DFT results

LuPtAl (space group Pnma), Hf substituting for Lu, 1 in 8 by HSE06 → DOS near EF (about ±0.4 eV) 0.368 states/eV per atom
PtCuAl6 (space group Pmmm) by r2SCAN → DOS near EF (about ±0.4 eV) 0.336 states/eV per atom
TiNb3Co7Cu (space group R3m), Ag replacing Cu (Ag_Cu), substitution level 1/4 by PBEsol → DOS near EF (about ±0.4 eV) 1.372 states/eV per atom
La4SiAs2Se (space group P2/m) by r²SCAN+SOC (remark: doubtful: the average over energy may be far from the value at the Fermi level itself, and can even change the other way) → DOS near EF (about ±0.4 eV) 0.264 states/eV per atom
YScAgCu (space group P4mm) by r²SCAN+SOC → DOS near EF (about ±0.4 eV) 0.722 states/eV per atom
Mg6ZnAl (space group C2/m), neutral Zn self-interstitial (Zn_i), supercell size: 32 atoms by HSE06 → DOS near EF (about ±0.4 eV) 0.309 states/eV per atom
MgRh2PtB (space group P4/mmm), C substituting for B, 1 in 8 by HSE12s → DOS near EF (about ±0.4 eV) 0.437 states/eV per atom
Ba2Ga3Al (space group Fmmm) by HSE06 → DOS near EF (about ±0.4 eV) 0.472 states/eV per atom
Co3Si (space group Fm-3m), neutral Si-on-Co antisite (next to 4 Co and 4 Si), 32-atom cell by LDA → DOS near EF (about ±0.4 eV) 1.302 states/eV per atom, spin polarisation near the Fermi level -52.37 %, net μ_spin per cell 21.41 μB, largest local magnetic moment (spin contribution) 1.321 μB
TaIrSi (space group Pnma), Mn replacing Ta (Mn_Ta), substitution level 1/8 by LDA → DOS near EF (about ±0.4 eV) 0.423 states/eV per atom, spin polarisation near the Fermi level 7.60 %, net μ_spin per cell 2.723 μB, largest local magnetic moment (spin contribution) 2.957 μB
Ni3GaTe2 (space group P63/mmc) by rVV10 → DOS near EF (about ±0.4 eV) 0.677 states/eV per atom, Hill shear modulus 25.68 GPa, Hill-averaged Young's modulus 66.60 GPa, elastic modulus C11 138.4 GPa, elastic modulus C12 70.18 GPa, elastic modulus C13 19.81 GPa
Sc2Pd8Te (space group P4/mmm), Ta substituting for Sc, 1 in 6 by MS-B86bl → DOS near EF (about ±0.4 eV) 0.275 states/eV per atom
NbRu2Zn (space group Immm) by LDA (VWN) → DOS near EF (about ±0.4 eV) 0.818 states/eV per atom
Zr4C3Si (space group P6_3/mmc), neutral C self-interstitial (C_i), supercell size: 64 atoms by LDA → DOS near EF (about ±0.4 eV) 0.242 states/eV per atom
ZnRhF6 (space group R-3), Mo substituting for Rh, 1 in 4 by PBEsol → DOS near EF (about ±0.4 eV) 0.631 states/eV per atom, spin polarisation near the Fermi level -48.36 %, net μ_spin per cell 1 μB, largest local magnetic moment (spin contribution) 0.514 μB
NbW3S3Se5 (space group P3m1), P substituting for S (site 1 of 3), 1 in 9 by optB88-vdW → DOS near EF (about ±0.4 eV) 0.345 states/eV per atom